{"formula": "Si: the Si(001) surface with 1 B, 1 C, 1 Si and 1 H added, structure d967dc", "xc": "r²SCAN", "total energy change from the initial state [eV]": -2.08}